Calculated properties

orthorhombic Al3NPAs (Imm2, no. 44), Ge dopant on an Al site (site 1 of 3), substituted fraction x = 1/15 | LDA | substitution energy 1.48 eV
cubic ordered Hf0.25Zr0.75C (Pm-3m, no. 221), Nb dopant on a Hf site, substituted fraction x = 1/4 | PBEsol | density of states within about 0.4 eV of the Fermi energy 0.170 states/eV per atom
Zr3Ag (P4/mmm), Sc substituting for Zr (site 1 of 2), under -1% of biaxial strain in the (001) plane, 16.7% Sc | PBE | density of states within about 0.4 eV of the Fermi energy 1.365 states/eV per atom
orthorhombic Na2SeO4 (sodium selenate) (Fddd, no. 70) | r²SCAN | calculated largest eigenvalue gap in the neighborhood of the Fermi level 4.227 eV | calculated E_LUMO − E_HOMO 4.227 eV
hexagonal HfSiC2 (P63mc, no. 186), (11-20) surface plane, 8.4 Å slab | HSE06@PBE | calculated Eg^dir 1.256 eV
trigonal intermetallic NiCuAl3 (P-3m1, no. 164) | r²SCAN | density of states within about 0.2 eV of the Fermi energy 0.172 states/eV per atom
TiRu2 (I41/amd) | PBE (remark: doubtful: it includes the strain energy of another functional's geometry) | E_f -0.25 eV per atom
Pt2Se3Te, neutral Te vacancy in a sheet, 24-atom cell | PBE | z_max − z_min of the atomic positions 8.579 Å | average outward relaxation of the first-neighbor shell around the defect -0.076 Å | largest displacement magnitude among host-lattice atoms 0.268 Å
HfSSe (C2/m), sheet, 2 layers | r²SCAN | EA 5.18 eV
In3P2Sb (P3m1), neutral Sb vacancy, 24-atom cell | PBE (remark: doubtful) | cell spin magnetic moment 0.393 Bohr magnetons | largest local magnetic moment (spin contribution) 0.074 Bohr magnetons
anti-NiAs-type niobium nitride, (10-10) surface plane, 7.7 Å slab | r²SCAN | work function φ 3.62 eV [experiment: NbN (phase not stated): work function = 3.92 eV]
Cs2TiPS (P2/m), Si substituting for P, 1 in 5 | PBEsol | density of states within about 0.4 eV of the Fermi energy 0.658 states/eV per atom | spin polarization around the Fermi energy 46.60 % | cell spin magnetic moment 5.968 Bohr magnetons | largest local magnetic moment (spin contribution) 0.902 Bohr magnetons
rhombohedral gallium aluminum oxide GaAlO3 (R-3, no. 148), (0001) surface plane, 17.7 Å slab | LDA (remark: doubtful: it includes the strain energy of another functional's geometry) | surface energy σ 1.31 J m-2
cubic ordered Si0.875Ge0.125 (P-43m, no. 215), As dopant on a Ge site, substituted fraction x = 1/4 | r²SCAN | substitution energy 0.43 eV
CaMgF4 (P4/mmm) | PBEsol (remark: doubtful: the cell and its end members may not have kept one structure) | excess enthalpy over a mechanical mixture of Fm-3m CaF2 and Fm-3m MgF2 41.23 meV/atom
tetragonal intermetallic Co2PtAl (I4/mmm, no. 139) | PBEsol | unit-cell parameter a 3.635 Å | lattice constant c 7.431 Å | crystal density 11.50 g/cm3 | average nearest-neighbor distance 2.570 Å | shortest interatomic distance d_min 2.570 Å
InN (F-43m), (110) surface, 3.5 Å film | PBEsol | calculated Eg^dir 1.147 eV [experiment: bulk InN (zincblende, F-43m): band gap = 0.61 eV (direct)]
orthorhombic In2PBr (Pmn21, no. 31) | RPBE | CBM effective mass 0.38 m_0
SnGe9 (Cm), neutral Ge vacancy (site 2 of 9), 30-atom cell | PBEsol (remark: doubtful: it relaxed to a cell whose proportions differ from the given one's by over 8%) | density of states within about 0.4 eV of the Fermi energy 0.247 states/eV per atom
marcasite-type copper diselenide, (010) surface plane, 15.6 Å slab | r2SCAN+rVV10 | work function φ 5.26 eV
trigonal intermetallic Ti2NbAl3 (P-3m1, no. 164), (10-10) surface plane, 3.9 Å slab | PBEsol | work function φ 4.12 eV
BaPbSn2O6 (Amm2) | PBEsol | calculated largest eigenvalue gap in the neighborhood of the Fermi level 1.036 eV | calculated E_LUMO − E_HOMO 1.036 eV
cubic CaHF (calcium hydride fluoride) (F-43m, no. 216), (110) surface plane, 9.5 Å slab | PBE+D3(BJ) | EA 0.65 eV
tetragonal AlVO4 (aluminium vanadate) (I-4m2, no. 119) | PBEsol | cell volume per atom 10.2 A^3/atom